Calculated properties

Compound & Symmetry & System & Functional & Remark & Result & measured \\
\hline
Cu2IrMg4 & - & (0001)-oriented film, approximately 14 Å thick, indexed in the unit cell of the ordered structure & HSE06 hybrid DFT & - & DOS near E_F (about ±0.2 eV) 0.493 states/eV per atom & - \\
6R-TaS2 & R3m & - & vdW-DF-C09 & doubtful: a reported test of magnetic order or of stability may not show what is said of it & DOS near E_F (about ±0.4 eV) 0.524 states/eV per atom & - \\
tetragonal Ru3Nb(100) surface & I4/mmm & 3.8 Å slab & r2SCAN meta-GGA & - & theoretical energy band gap 0.00 eV & bulk Ru3Nb (phase not stated): band gap 0 eV (a metal, no gap) \\
y-Y2Si2O7 & - & Nb replacing Si (NbSi) (site 2 of 2), 1-in-8 replacement & r2SCAN meta-GGA & - & net μ_spin per cell 1 μ_B; maximum local spin moment 0.347 μ_B & - \\
rhombohedral Mn2SrBaF12 & R-3m & - & r2SCAN meta-GGA & - & K_0 63 GPa & - \\
tetragonal Ga2Ni9As & P4/mmm & neutral Ni antisite on the Ga site (NiGa), 48-atom supercell & r2SCAN meta-GGA & - & DOS near E_F (about ±0.4 eV) 0.700 states/eV per atom; spin polarization around the Fermi energy -40.79 %; net μ_spin per cell 9.743 μ_B; maximum local spin moment 1.012 μ_B & - \\
monoclinic AlAg2(010) surface & P2_1/m & 8.9 Å slab & TM & - & E_vac − E_F 4.23 eV & - \\
monoclinic Al2In4N3P3 & Cm & - & HSEsol & - & DOS near E_F (about ±0.4 eV) 0.068 states/eV per atom & - \\
tetragonal Nb3Ti2N5 & I4/mmm & - & r2SCAN meta-GGA & - & DOS near E_F (about ±0.2 eV) 0.421 states/eV per atom & - \\
rhombohedral LaNa2O6I & R-3 & Cl replacing O (ClO), 1-in-18 replacement & r2SCAN meta-GGA & doubtful & theoretical largest energy gap near the Fermi level 1.138 eV & - \\
Y8BTe4S3 & R-3m & neutral Te vacancy (site 1 of 2), 32-atom cell, from the pure elements & r2SCAN meta-GGA & - & defect formation energy 3.94 eV & - \\
Li2SrAg2P2 & R-3m & - & HSE06 hybrid DFT & doubtful: it includes the strain energy of another functional's geometry & formation energy -0.70 eV atom⁻¹ & - \\
CsRbPdS2 & Imm2 & - & DFT (PBEsol) & - & V/N 26.9 A^3/atom & - \\
hexagonal Al6CuLi3Ni2Y6 & P-6 & - & PET-OMat-S (machine-learned potential) & - & K_0 59 GPa & - \\
tetragonal NiIrY2B2N2 & P-4m2 & - & DFT-LDA & - & DOS near E_F (about ±0.4 eV) 0.285 states/eV per atom & - \\
monoclinic ZnHgMgTe3(010) surface & Cm & 8.9 Å slab & BEEF-vdW & - & EA 4.01 eV & - \\